Computed values

ThFe₂SiC (Cmcm, #63) by r²SCAN+rVV10 => average volume per atom 15 Å³/atom
Na2GeO3 (Cmc21) by DFT-r2SCAN => ΔEf -1.9 eV atom⁻¹